| Compound | System | Theory | Remark | ΔI_IR gained per cell (equal-height single line) [km/mol] |
|---|---|---|---|---|
| α-cristobalite SiO2(101) with 4.9 single silanols per nm² | gain peak (mostly the O-H stretch of OH bonded to Hf and Si) in the infrared difference spectrum (after less before, reacting groups only, field normal to the surface, 20 cm-1 line width) of the step Hf-O-H* + SiMe3(NMe2) → Hf-O-SiMe3* + HNMe2 (earlier: HfCl4 binds at O-H and loses Cl as HCl, then H2O replaces the grafted group's Cl with OH, releasing HCl (three times)), 1.6 nm² cell | r²SCAN+rVV10 | not checked against measurements; the product may have lower forms | 9.7 |